r2SCAN on r2SCAN+rVV10 geometries predicts that a surface Ga atom (bonded to 4 O, and to C of the adsorbate; 0.3 Å above the adsorbate-free surface's top heavy atom) beside reacted hexafluorobutadiene (split into F (on Ga) and C4F5 (on Ga and O)) on clean β-Ga2O3(010) surface (surface concentration Γ = 0.73 nm⁻²) (remark: the surface is metastable, as it has a lower form; other products may be lower) has a Bader charge on Ga in the ground state of 1.72 e and a Bader charge of Ga with the core hole (hole charge included) of 2.02 e.

r2SCAN+rVV10 gives the reaction 1/2 N2(g) → N(surface) on Si–Co–Si-terminated CoSi2(111) dosed from the pristine state to 3.6 adsorbed N per nm² (in-plane supercell area: 1.10 nm2) (remark: not checked against measurements; a rebuilt layer, which a real surface needn't reach; this coverage is unstable against its neighbours, or a lower structure was missed) an average ΔE of reaction over the coverage range from zero to the present coverage of -0.50 eV and a mean energy change of the reaction on going from 0.9 nm⁻² to this coverage of -0.67 eV.

PBEsol ΔSCF on r2SCAN+rVV10 geometries predicts that an O atom (in CH3O3S; bonded to S; one of 2 alike) of reacted MeSO3H (split into CH3O3S (on Cu) and H (on O)) on pristine Cu2O (111) facet (surface concentration Γ = 0.81 nm⁻²) (remark: its lab check passed, but had no case like this; another termination may be more stable; the surface is metastable, as it has a lower form; includes a rearrangement of the slab; other products may be lower) has an O 1s binding energy (referenced to the vacuum level of the adsorbate-free surface, calibrated to one measured line) of 536.69 eV and a XPS chemical shift of O 1s from the substrate component of 0.69 eV.

r2SCAN+rVV10 predicts that (001)-oriented polar orthorhombic Hf0.5Zr0.5O2 (space group Pca2_1) between short-circuited (110)-oriented tungsten electrodes (film of 8 cation layers, cation-ordered alloy, lattice-matched bcc W, sharp interfaces and one domain, cubic fluorite as the P = 0 reference, first metal plane of the top electrode made of Nb, P up, toward the top interface) (remark: not checked against measurements) has a change of the top interface's conduction-band barrier relative to the unmodified interface of -0.84 eV.

DFT-HSE06 predicts that the Se–Ga complex (Se_Si–Ga_Si) in Si (most stable geometry for each charge state) has a lowest eigenvalue of the elastic dipole tensor in charge state 0 (positive for lattice expansion) of 2.1 eV, an intermediate eigenvalue of the elastic dipole tensor in charge state 0 (positive for lattice expansion) of 5.7 eV and a largest principal value of the elastic dipole tensor in charge state 0 (positive for lattice expansion) of 5.7 eV.

RPBE gives W-Si divacancy in WSi2 (space group I4/mmm) (remark: the same calculation in r2SCAN missed its lab check on diffusion in compounds; a lower path may exist; uses lower magnetic states in which it wasn't relaxed) an in-plane migration energy Em (⊥ c) of 3.86 eV, an activation energy for basal migration, measured from the lowest-lying metastable configuration on the path of 3.69 eV and a migration energy Em (∥ c) of 5.25 eV.

harmonic transition-state theory on RPBE//rev-vdW-DF2 gives CH2C(CH)NH* → CH2C(CH)N* + H* on Al/Cu-terminated θ-CuAl2(101) a common logarithm of the rate constant of the back reaction in s⁻¹ per site, at 300 °C and unit coverages of 0.7.

r2SCAN with half a core hole gives an O atom (neighbours Ga at 1.86 Å (which has 4 O), Ga at 1.95 Å (4 O), Zn at 2.05 Å (4 O), In at 2.26 Å (6 O)) in a-InGaZnO (In:Ga:Zn = 4:1:1) (quenched configuration 7, free of defects, after an energy-lowering rearrangement, broadening width 1 eV, measured ZnO peak used as the energy calibration standard) (remark: not checked against measurements; a learned potential made the glass) an O K-edge XAS peak cross-section (1st of 2 peaks) of 1.02 Mb and a σ_peak (O K-edge, 2nd of 2 peaks) of 1.52 Mb.